alpha-Al2O3, Y_{Al}-Ca_{Al} complex, charge 0, spin 1/2, about C1 symmetry, nucleus: Y with 8 O at 2.07 to 3.00 Å, part of the defect, 4.13 Å from the atom with the most spin; HSE06 hybrid DFT (remark: the isotropic part lacks core polarization); smallest-magnitude principal value of the ⁸⁹Y hyperfine tensor -7.59 MHz; ⁸⁹Y HFC principal value (middle in magnitude) -7.69 MHz; ⁸⁹Y HFC principal value (largest in magnitude) -20.2 MHz
monoclinic ZrO2 [P21/c], Y_{Zr}-Hf_{Zr} complex, charge +1, spin 1, about C1 symmetry, nucleus: Y with 7 O at 2.17 to 2.37 Å, part of the defect, 2.37 Å from the atom with the most spin; HSE06 hybrid DFT (remark: the isotropic part lacks core polarization); smallest-magnitude principal value of the ⁸⁹Y hyperfine tensor 2.15 MHz; ⁸⁹Y HFC principal value (middle in magnitude) 2.68 MHz; ⁸⁹Y HFC principal value (largest in magnitude) 2.93 MHz
C-type Y2O3, Co_{Y}, charge -2, spin 1, on the Y site with 6 O at a mean 2.28 Å, about C1 symmetry, nucleus: Y with 6 O at 2.21 to 2.36 Å, 3.26 Å from the atom with the most spin; HSE06 hybrid DFT (remark: hardly checked against measurements for such a metal; the isotropic part lacks core polarization); smallest-magnitude principal value of the ⁸⁹Y hyperfine tensor 3.11 MHz; ⁸⁹Y HFC principal value (middle in magnitude) 3.22 MHz; ⁸⁹Y HFC principal value (largest in magnitude) 4.53 MHz